{"compound": "Sc3RuGa2Zn3", "space_group": "P-62m", "method": "PET-MAD-S 1.6 (machine-learned potential)", "elastic constant C44 [GPa]": 58.68, "highest zone-centre vibration of the computed cell [cm⁻¹]": 229.2, "Poisson's ratio (Hill average)": 0.283, "longitudinal speed of sound in a polycrystal [km/s]": 4.775, "transverse speed of sound in a polycrystal [km/s]": 2.625, "elastic Debye temperature [K]": 337.9}
{"compound": "Rb₂PtC₆N₆", "space_group": "P3̄1m, no. 162", "method": "SevenNet-l3i5+D3(BJ) (machine-learned potential)", "elastic constant C44 [GPa]": 8.69, "Poisson's ratio (Hill average)": 0.362, "longitudinal speed of sound in a polycrystal [km/s]": 3.004, "transverse speed of sound in a polycrystal [km/s]": 1.397, "elastic Debye temperature [K]": 164.1}
{"compound": "VPd", "space_group": "P4/mmm, no. 123", "method": "SevenNet-l3i5 (machine-learned potential)", "elastic constant C44 [GPa]": 75.26, "Poisson's ratio (Hill average)": 0.384, "longitudinal speed of sound in a polycrystal [km/s]": 5.302, "transverse speed of sound in a polycrystal [km/s]": 2.300, "elastic Debye temperature [K]": 319.8}
{"compound": "YScAuAg", "space_group": "F-43m", "method": "DFT-PBEsol", "elastic constant C44 [GPa]": 25.59, "Poisson's ratio (Hill average)": 0.380, "longitudinal speed of sound in a polycrystal [km/s]": 3.817, "transverse speed of sound in a polycrystal [km/s]": 1.680, "elastic Debye temperature [K]": 205.0}
{"compound": "Ti₅Cr₂C₂N₅", "space_group": "R3m, no. 160", "method": "MACE-MPA-0 (machine-learned potential)", "elastic constant C44 [GPa]": 166.9, "Poisson's ratio (Hill average)": 0.247}
{"compound": "La₄HfTi₂O₁₂", "space_group": "R3̄, no. 148", "method": "MACE-MPA-0 (machine-learned potential)", "elastic constant C44 [GPa]": 46.32, "highest zone-centre vibration of the computed cell [cm⁻¹]": 725.5, "energy of mixing from La4Ti3O12 and La4Hf3O12 in the R-3 structure [meV/atom]": 12.68, "Poisson's ratio (Hill average)": 0.331, "longitudinal speed of sound in a polycrystal [km/s]": 5.828, "transverse speed of sound in a polycrystal [km/s]": 2.929}
{"compound": "Mg₃V₂O₈", "space_group": "R3̄m, no. 166", "method": "DFT-r2SCAN", "elastic constant C44 [GPa]": 72.01, "Poisson's ratio (Hill average)": 0.263, "longitudinal speed of sound in a polycrystal [km/s]": 7.891, "transverse speed of sound in a polycrystal [km/s]": 4.476, "elastic Debye temperature [K]": 667.3}
{"compound": "Bi3Se3O", "space_group": "P63/m", "method": "DFT-PBEsol", "elastic constant C44 [GPa]": 0.99, "Poisson's ratio (Hill average)": 0.400}
{"compound": "Y₃Rh₂Au₃", "space_group": "P6̄2m, no. 189", "method": "MACE-MPA-0 (machine-learned potential)", "elastic constant C44 [GPa]": 38.40, "Poisson's ratio (Hill average)": 0.335, "longitudinal speed of sound in a polycrystal [km/s]": 3.710, "transverse speed of sound in a polycrystal [km/s]": 1.848, "elastic Debye temperature [K]": 223.2}
{"compound": "ZrNb3C2N2", "space_group": "P4/mmm", "method": "PET-OMat-S (machine-learned potential)", "elastic constant C44 [GPa]": 111.5, "Poisson's ratio (Hill average)": 0.270, "longitudinal speed of sound in a polycrystal [km/s]": 7.829, "transverse speed of sound in a polycrystal [km/s]": 4.393, "elastic Debye temperature [K]": 643.7}
{"compound": "chalcopyrite BeSiP₂", "method": "GAM", "elastic constant C44 [GPa]": 90.66, "Poisson's ratio (Hill average)": 0.183, "longitudinal speed of sound in a polycrystal [km/s]": 8.886, "transverse speed of sound in a polycrystal [km/s]": 5.536, "elastic Debye temperature [K]": 711.9}
{"compound": "CdZnTe₂", "space_group": "P3m1, no. 156", "method": "DFT-PBEsol", "elastic constant C44 [GPa]": 14.54, "Poisson's ratio (Hill average)": 0.327, "longitudinal speed of sound in a polycrystal [km/s]": 3.421, "transverse speed of sound in a polycrystal [km/s]": 1.734, "elastic Debye temperature [K]": 184.2}